Calculated properties

Q: What does r2SCAN meta-GGA give for monoclinic Ti2TaMoGeSi [#6] (2:2 superlattice)?
A: The mean density of states in a window of roughly ±0.4 eV centred on E_F is 0.658 states/eV per atom.

Q: What does DFT-LDA give for tetragonal ordered Hf0.5Ti0.5V3 [#99] (1:1 superlattice)?
A: The mean density of states in a window of roughly ±0.4 eV centred on E_F is 1.639 states/eV per atom.